Calculated properties

Au2Cu2Sn (P4/mbm), (100) surface, 13.8 Å film by DFT-PBEsol -> electron work function 4.5 eV